Calculations on cubic AuScHg2 (Fm-3m) with GGA-PBEsol yield a volume per atom of 18.5 Å³ per atom.
Calculations on hexagonal ordered W0.5Mo0.5S2 (P-6m2) (pressurized to 0.5 GPa) with PBE+D3(BJ) yield a volume per atom of 17.2 Å³ per atom.